Simulation summary

gaseous AuF3, name: gold trifluoride; ωB97M-V//ωB97X-D3(BJ); F 2p contribution to the orbital from which the electron is removed in vertical ionisation 64 %; Au 5d contribution to the orbital from which the electron is removed in vertical ionisation 35 %; root-mean-square (RMS) radius of the orbital from which the electron is removed in vertical ionization 1.7 Å
gaseous TeF6, name: tellurium hexafluoride; ωB97M-V//ωB97X-D3(BJ); F 2p contribution to the orbital from which the electron is removed in vertical ionisation 100 %; root-mean-square (RMS) radius of the orbital from which the electron is removed in vertical ionization 1.9 Å
gaseous CF3CHFCF3, name: 1,1,1,2,3,3,3-heptafluoropropane; ωB97M-V//ωB97X-D3(BJ); F 2p contribution to the orbital from which the electron is removed in vertical ionisation 66 %; C 2p contribution to the orbital from which the electron is removed in vertical ionisation 27 %; root-mean-square (RMS) radius of the orbital from which the electron is removed in vertical ionization 1.8 Å
gaseous TeF5, name: tellurium pentafluoride; ωB97M-V//ωB97X-D3(BJ); F 2p contribution to the orbital from which the electron is removed in vertical ionisation 52 %; Te 5s contribution to the orbital from which the electron is removed in vertical ionisation 26 %; Te 5p contribution to the orbital from which the electron is removed in vertical ionisation 17 %; root-mean-square (RMS) radius of the orbital from which the electron is removed in vertical ionization 1.7 Å
gaseous PbF3, name: lead trifluoride; ωB97M-V//ωB97X-D3(BJ); F 2p contribution to the orbital from which the electron is removed in vertical ionisation 47 %; Pb 6s contribution to the orbital from which the electron is removed in vertical ionisation 38 %; Pb 6p contribution to the orbital from which the electron is removed in vertical ionisation 11 %; root-mean-square (RMS) radius of the orbital from which the electron is removed in vertical ionization 1.8 Å
gaseous PbF2, name: lead difluoride; ωB97M-V//ωB97X-D3(BJ); F 2p contribution to the orbital from which the electron is removed in vertical ionisation 60 %; Pb 6s contribution to the orbital from which the electron is removed in vertical ionisation 27 %; Pb 6p contribution to the orbital from which the electron is removed in vertical ionisation 10 %; root-mean-square (RMS) radius of the orbital from which the electron is removed in vertical ionization 1.9 Å
gaseous BF3(NH3), name: amminetrifluoroboron; ωB97M-V//ωB97X-D3(BJ); F 2p contribution to the orbital from which the electron is removed in vertical ionisation 68 %; N 2p contribution to the orbital from which the electron is removed in vertical ionisation 27 %; root-mean-square (RMS) radius of the orbital from which the electron is removed in vertical ionization 1.6 Å